DFT results

## HBr adsorbed on the hydroxylated α-Al2O3 (0001) surface (15.3 bridging OH nm⁻²), undissociated, 0.73 molecules/nm²
ωB97M-V//r2SCAN+rVV10 results
remark: not checked against measurements; at best metastable, as a reacted form is lower in r2SCAN+rVV10
adsorption energy (negative if bound): -0.29 eV

## Si(OEt)4 adsorbed on bare Si(100), with buckled dimers (p(2×2)), undissociated, 0.85 molecules/nm²
ωB97M-V//r2SCAN+rVV10 results
remark: the same calculation in r2SCAN+rVV10 missed its lab check; at best metastable, as a reacted form is lower in r2SCAN+rVV10
adsorption energy (negative if bound): -1.92 eV

## amorphous SiO2 with 4.1 F per nm², with adsorbed WF6, undissociated, 0.69 molecules/nm²
r2SCAN+rVV10 results
remark: not checked against measurements; one small patch, and a learned potential made the glass; the surface is metastable, as it has a lower form
adsorption energy (negative if bound): -0.51 eV

## tBuNH2 adsorbed on fluorinated monoclinic HfO2(-111), with 18.3 F per nm², coverage 0.76 per nm², intact
ωB97M-V//r2SCAN+rVV10 results
remark: not checked against measurements; the surface is metastable, as it has a lower form; a bond of the surface opens
adsorption energy (negative if bound): -1.64 eV

## BH3 on Ru(0001)-(1×1)-H with H in fcc hollow sites, undissociated, 0.99 molecules/nm²
vdW-DF2 results
remark: not checked against measurements; counts from the monomer, though the vapour can be largely dimers; a bond of the surface opens
adsorption energy (negative if bound): -0.61 eV

## Hf(MeCp)2Me(OMe) adsorbed on Mo(110), with half a layer of O in threefold hollows (2×1), coverage 0.55 per nm², intact
r2SCAN+rVV10 results
remark: not checked against measurements; at best metastable, as a reacted form is lower in r2SCAN+rVV10
adsorption energy (negative if bound): -1.67 eV

## SiHI3 adsorbed on the Co/Si-terminated CoSi(100) surface
rev-vdW-DF2 results
remark: this method missed its lab check; an adsorbate has partly split; some starts fell apart, so it may be short-lived
adsorption energy E_ads (negative = bound): -2.85 eV
energy of formation from HI(g), SiH4(g) and H2(g): -4.86 eV